Calculated properties

Calculations on an O atom (bonded to 2 Ga and 1 Zn; 2.82 Å from the defect) at an O vacancy holding one H (charge -1; as H on metal; the missing O was bonded to 2 In and 1 Ga; nearest metals Ga at 1.7 Å, In at 2.6 Å, Ga at 3.2 Å, Zn at 3.3 Å and In at 3.5 Å) in low-density a-InGaZnO4 (ρ = 4.75 g/cm³) with DFT (r2SCAN) (remark: such values missed their lab check; a learned potential made the glass; it may ionize in a larger cell; metals trap two of the electrons, and in HSE06 such forms are almost never as stable as charge +1; the sign means little, as η is near 1) yield a ¹⁷O quadrupolar coupling constant C_Q of 5.13 MHz and an electric-field-gradient (EFG) asymmetry η of 0.94.